Simulation summary

La3In2Al4 (space group C2/m) by r²SCAN → resistivity times mean free path along worst axis 30.4 ×10⁻¹⁶ Ω m²
BaBiIO6 (space group P312, No. 149) by r²SCAN → hole mass (in the ab plane) 3.3 m_e, hole mass (along c) 8.9 m_e
CsSrAsSe4 (space group P21/m) by r2SCAN+rVV10 → energy above hull 0.0 meV/atom, cohesive energy 3.50 eV/atom, density 4.43 g/cm³
Li2CuAl2 (space group R-3m) by r²SCAN → interband ε2 (3 eV) 22, interband ε2 (5 eV) 4.0
LaRhZn4 (space group F-43m, No. 216) by r²SCAN → electrons per atom (filled shells, La 5d) 3.1, band centre from the valence band top (filled shells, La 5d) -2.89 eV, electrons per atom (filled shells, La 4f) 0.2, band centre from the valence band top (filled shells, La 4f) -2.09 eV, electrons per atom (filled shells, Rh 4d) 8.5, band centre from the valence band top (filled shells, Rh 4d) -2.15 eV
AsCs2S5 (space group P-1, No. 2) by r2SCAN+rVV10 → nearest neighbours (S–S) 2.00 Å, nearest neighbours (As–S) 2.12 Å, nearest neighbours (Cs–S) 3.51 Å
LiPd2Sc (space group P4/mmm, No. 123) by r²SCAN → permittivity at 633 nm (ε1) -5.1, permittivity at 633 nm (ε2) 14
CuFe4Nb (space group F-43m, No. 216) by r2SCAN with spin–orbit coupling → spin magnetisation 1.15 T
C12H38B4N2O6 (space group P-1) by r2SCAN+rVV10 → elastic constant (C11) 19.2 GPa, elastic constant (C12) 6.4 GPa, elastic constant (C13) 8.4 GPa, elastic constant (C22) 18.6 GPa, elastic constant (C23) 7.3 GPa, elastic constant (C33) 21.6 GPa
LaMgZn17 (space group R3m, No. 160) by r²SCAN → shear modulus 44.1 GPa, Young's modulus 112 GPa, Poisson ratio 0.27, density 7.04 g/cm³, hydrostatic bulk modulus 82.0 GPa, universal anisotropy index 0.02
NiRh4In5 (space group P4/mmm) by r²SCAN → states at the Fermi level per eV per atom of its element (Ni 3d) 0.61, states at the Fermi level per eV per atom of its element (Rh 4d) 0.48, states at the Fermi level per eV per atom of its element (In 5s) 0.023, states at the Fermi level per eV per atom of its element (In 5p) 0.19
C9H11N3O2S (space group P-1, No. 2) by HSE06 → calculated band gap 3.27 eV